First-principles data

r2SCAN meta-GGA run on Ba3InAlSi2 in Imm2, No. 44 finished: plasma frequency ωp = 2.10 eV, Fermi velocity vF (rms) = 3.67 ×10⁵ m/s, interconnect figure of merit ρλ = 43.2 ×10⁻¹⁶ Ω m², ωp,min = 0.64 eV, largest principal plasma frequency = 2.97 eV, resistivity–mean free path product along the best axis = 22.6 ×10⁻¹⁶ Ω m²
r2SCAN meta-GGA run on MgZrTi3S8 in R-3m finished: plasma frequency ωp = 1.44 eV, Fermi velocity vF (rms) = 2.18 ×10⁵ m/s, interconnect figure of merit ρλ = 56.4 ×10⁻¹⁶ Ω m², ωp,min = 0.86 eV, largest principal plasma frequency = 1.65 eV, resistivity–mean free path product along the best axis = 43.9 ×10⁻¹⁶ Ω m²
r2SCAN+rVV10 run on La4SnSbO in Cmcm, No. 63 finished: plasma frequency ωp = 2.23 eV, Fermi velocity vF (rms) = 3.16 ×10⁵ m/s, interconnect figure of merit ρλ = 32.8 ×10⁻¹⁶ Ω m², ωp,min = 1.67 eV, largest principal plasma frequency = 2.63 eV, resistivity–mean free path product along the best axis = 24.2 ×10⁻¹⁶ Ω m²
r2SCAN meta-GGA run on La8AuIn2 in C2/m finished: plasma frequency ωp = 2.02 eV, Fermi velocity vF (rms) = 2.50 ×10⁵ m/s, interconnect figure of merit ρλ = 32.3 ×10⁻¹⁶ Ω m², ωp,min = 1.78 eV, largest principal plasma frequency = 2.42 eV, resistivity–mean free path product along the best axis = 23.7 ×10⁻¹⁶ Ω m²
r2SCAN meta-GGA run on HfZrCu in P4/mmm, No. 123 finished: plasma frequency ωp = 3.39 eV, Fermi velocity vF (rms) = 4.20 ×10⁵ m/s, interconnect figure of merit ρλ = 19.1 ×10⁻¹⁶ Ω m², ωp,min = 2.79 eV, largest principal plasma frequency = 3.65 eV, resistivity–mean free path product along the best axis = 15.9 ×10⁻¹⁶ Ω m²
r2SCAN+U run on V3O7 in I4/mmm finished: plasma frequency ωp = 1.70 eV, Fermi velocity vF (rms) = 4.37 ×10⁵ m/s, interconnect figure of merit ρλ = 75.3 ×10⁻¹⁶ Ω m², ωp,min = 0.14 eV, largest principal plasma frequency = 2.93 eV, resistivity–mean free path product along the best axis = 25.2 ×10⁻¹⁶ Ω m²
r2SCAN meta-GGA run on CaNiPdAl5 in Imm2, No. 44 finished: plasma frequency ωp = 4.85 eV, Fermi velocity vF (rms) = 7.15 ×10⁵ m/s, interconnect figure of merit ρλ = 16.0 ×10⁻¹⁶ Ω m², ωp,min = 4.55 eV, largest principal plasma frequency = 5.38 eV, resistivity–mean free path product along the best axis = 13.3 ×10⁻¹⁶ Ω m²
r2SCAN meta-GGA run on ScTiCoNi in F-43m finished: plasma frequency ωp = 3.91 eV, Fermi velocity vF (rms) = 2.94 ×10⁵ m/s, interconnect figure of merit ρλ = 11.0 ×10⁻¹⁶ Ω m², transport spin polarisation = 57 %
r2SCAN meta-GGA run on La8RuIr5 in I-4, No. 82 finished: plasma frequency ωp = 1.91 eV, Fermi velocity vF (rms) = 2.39 ×10⁵ m/s, interconnect figure of merit ρλ = 36.7 ×10⁻¹⁶ Ω m², ωp,min = 1.79 eV, largest principal plasma frequency = 1.96 eV, resistivity–mean free path product along the best axis = 34.9 ×10⁻¹⁶ Ω m²
r2SCAN meta-GGA run on La4PtAg3 in Pmm2, No. 25 finished: plasma frequency ωp = 3.25 eV, Fermi velocity vF (rms) = 3.52 ×10⁵ m/s, interconnect figure of merit ρλ = 17.5 ×10⁻¹⁶ Ω m², ωp,min = 2.85 eV, largest principal plasma frequency = 3.57 eV, resistivity–mean free path product along the best axis = 14.9 ×10⁻¹⁶ Ω m²
r2SCAN meta-GGA run on Sc6InAl in P4/mmm finished: plasma frequency ωp = 2.68 eV, Fermi velocity vF (rms) = 3.12 ×10⁵ m/s, interconnect figure of merit ρλ = 23.0 ×10⁻¹⁶ Ω m², ωp,min = 2.67 eV, largest principal plasma frequency = 2.69 eV, resistivity–mean free path product along the best axis = 22.6 ×10⁻¹⁶ Ω m²
r2SCAN meta-GGA run on La2EuRhPt2Pb3 in Amm2, No. 38 finished: plasma frequency ωp = 2.48 eV, Fermi velocity vF (rms) = 2.99 ×10⁵ m/s, interconnect figure of merit ρλ = 26.1 ×10⁻¹⁶ Ω m², ωp,min = 1.90 eV, largest principal plasma frequency = 3.34 eV, resistivity–mean free path product along the best axis = 14.8 ×10⁻¹⁶ Ω m²